V3Se4 (space group P63/m, no. 176), (21-30) slab | PBEsol | surface energy: 0.88 J/m²
Zn3CuMg2 (space group P63/mmc, no. 194), (20-21) slab | r2SCAN | surface energy: 1.19 J/m²
Ga10Ni17Ba3 (space group P-3m1, no. 164), (0001) slab | r2SCAN | surface energy: 0.84 J/m²
Pa3O (space group Immm, no. 71), (101) slab | r2SCAN | surface energy: 1.43 J/m²
Nb22S36F7 (space group Cm, no. 8), (001) slab | r2SCAN+rVV10 | surface energy: 0.04 J/m²
PbAl3CdAs5 (space group P1, no. 1), (100) slab | r2SCAN | surface energy: 0.74 J/m²
AlNi6V3 (space group P21/m, no. 11), (201) slab | r2SCAN | surface energy: 2.62 J/m²
M'-yttrium orthotantalate (space group P2/c, no. 13), (11-1) slab | r2SCAN | surface energy: 0.97 J/m²
disodium peroxide (space group I41/acd, no. 142), (112) slab | r2SCAN | surface energy: 0.44 J/m²
AlGeTe (space group P-3m1, no. 164), (0001) slab | r2SCAN+rVV10 | surface energy: 0.12 J/m²
Ti2Ge3Si (space group C2, no. 5), (130) slab | r2SCAN | surface energy: 1.42 J/m²
TaZn2Sr4SbO10F2 (space group Cm, no. 8), (10-1) slab | r2SCAN | surface energy: 1.01 J/m²
Ta5Ga2Sn (space group Fmmm), (001) surface | r2SCAN | surface energy: 2.06 J/m²
gallium(III) fluoride (space group R-3c, no. 167), (10-10) slab | r2SCAN+rVV10 | surface energy: 1.05 J/m²
AcAsS (space group C2/m, no. 12), (10-1) slab | r2SCAN | surface energy: 0.58 J/m²
InHg2Au2Pd11Sb2 (space group Cmmm, no. 65), (010) slab | r2SCAN | surface energy: 0.59 J/m²